1. Ni9Mn2Sb (P4/mmm): r2SCAN on-site magnetic moment m_Mn 3.57 Bohr magnetons
2. Fe5Ti (Cmmm): r2SCAN on-site magnetic moment m_Ti -1.04 Bohr magnetons
3. Ca12Pd6Sn (Im-3): r2SCAN on-site magnetic moment m_Pd 0.04 Bohr magnetons, on-site magnetic moment m_Sn -0.03 Bohr magnetons
4. Rh2NiO6 (P-31m): r²SCAN+U on-site magnetic moment m_Ni -1.56 Bohr magnetons, on-site magnetic moment m_Rh 0.71 Bohr magnetons, on-site magnetic moment m_O 0.29 Bohr magnetons